Computed values

evGW0@r2SCAN predicts that NaCdF3 (space group Pm-3m) has a calculated minimum direct energy gap of 8.446 eV and a median optical transition energy of 16.27 eV.
HSE gives GaAl6P7 (space group R3m) a calculated minimum direct energy gap of 3.113 eV.